First-principles data

We ran r²SCAN+rVV10 on LaCa4Se5 (space group I4/mmm, #139) and found that its DOS at the Fermi level is 0.17 per eV per atom. When Na3U2NpS6 (space group C2/m) is calculated with DFT (r2SCAN), the DOS at the Fermi level is 0.085 per eV per atom. We ran r²SCAN+rVV10 on KTl2IrBr8 (space group P2/m) and found that its DOS at the Fermi level is 0.51 per eV per atom. We ran r²SCAN+rVV10 on VBaSe3 (space group Cmc21, #36) and found that its DOS at the Fermi level is 0.043 per eV per atom. We ran DFT (r2SCAN) on AuAgMgY (space group F-43m, #216) and found that its DOS at the Fermi level is 0.54 per eV per atom. When AlGaFe14 (space group Cmmm, #65) is calculated with DFT (r2SCAN), the DOS at the Fermi level is 0.54 per eV per atom. We ran DFT (r2SCAN) on Ru2LaB2 (space group I4/mmm, #139) and found that its DOS at the Fermi level is 0.42 per eV per atom. We ran DFT (r2SCAN) on Sr2CoGa3 (space group P63/mmc) and found that its DOS at the Fermi level is 0.47 per eV per atom. We ran r²SCAN+rVV10 on PtNbTe5 (space group Cmcm, #63) and found that its DOS at the Fermi level is 0.21 per eV per atom. We ran DFT (r2SCAN) on Zr4GeSi3 (space group Pm, #6) and found that its DOS at the Fermi level is 0.21 per eV per atom. We ran DFT (r2SCAN) on Rh2RuSc3 (space group P4/mmm, #123) and found that its DOS at the Fermi level is 0.38 per eV per atom. When V2Ga (space group Pnma) is calculated with DFT (r2SCAN), the DOS at the Fermi level is 0.54 per eV per atom.